{"compound": "TaPd6Sn", "space_group": "P4/mmm", "method": "LDA", "density of states within about 0.2 eV of the Fermi level [states/eV per atom]": 0.481}
{"compound": "NiAs-type AlAs", "space_group": "P6_3/mmc", "system": "-2.4% biaxial strain in the (0001) plane", "method": "SCAN", "density of states within about 0.2 eV of the Fermi level [states/eV per atom]": 0.196, "mean Fermi velocity [10⁵ m/s]": 6.377, "mean in-plane stress, positive in tension [GPa]": -4.347}
{"compound": "Al3GaS4Te2", "space_group": "Cm", "method": "LDA", "density of states within about 0.2 eV of the Fermi level [states/eV per atom]": 0.063}
{"compound": "Hf2OS", "space_group": "P6_3/mmc", "system": "on the lattice of Hf2CS", "method": "SOGGA", "density of states within about 0.2 eV of the Fermi level [states/eV per atom]": 0.761}
{"compound": "ZrTaGa", "space_group": "Imma", "method": "r²SCAN+SOC", "density of states within about 0.2 eV of the Fermi level [states/eV per atom]": 0.763}
{"compound": "NiAs-type AuSn", "method": "WC", "density of states within about 0.2 eV of the Fermi level [states/eV per atom]": 0.328, "mean Fermi velocity [10⁵ m/s]": 11.39}
{"compound": "PtTlF6", "space_group": "C2/m", "method": "r2SCAN", "density of states within about 0.2 eV of the Fermi level [states/eV per atom]": 0.235}
{"compound": "TiNbTa4", "space_group": "F-43m", "method": "r2SCAN", "density of states within about 0.2 eV of the Fermi level [states/eV per atom]": 1.665}
{"compound": "Ta4FeCo", "space_group": "I422", "system": "+1.5% shear strain between [110] and [001]", "method": "HSE06", "density of states within about 0.2 eV of the Fermi level [states/eV per atom]": 0.655, "energy relative to the unstrained cell [meV/atom]": 0.734, "shear stress [GPa]": 1.017}
{"compound": "Au2B", "space_group": "Pnnm", "system": "on the lattice of Pt2B", "method": "r2SCAN", "density of states within about 0.2 eV of the Fermi level [states/eV per atom]": 0.437}
{"compound": "Ca2HfZrAs4", "space_group": "P2/m", "system": "on the lattice of Ca2HfZrP4", "method": "HISS", "density of states within about 0.2 eV of the Fermi level [states/eV per atom]": 0.074}
{"compound": "TaMoW2", "space_group": "Fm-3m", "method": "mBEEF", "remark": "doubtful", "density of states within about 0.2 eV of the Fermi level [states/eV per atom]": 0.373}